First-principles data

compound & symmetry & functional & remark & formation energy [eV per atom] \\
\hline
AlLu3N & Pm-3m, #221 & MACE-MPA-0 (machine-learned potential) & - & -0.99 \\
InGa2B3N6 & P3m1 & DFT (LDA) & doubtful: it includes the strain energy of another functional's geometry & -0.46 \\
GaN2Sc & C2, #5 & DFT-PBE & - & -0.89 \\
Ge2Sc2Se5 & P-3m1 & WC & doubtful: it includes the strain energy of another functional's geometry & -1.02 \\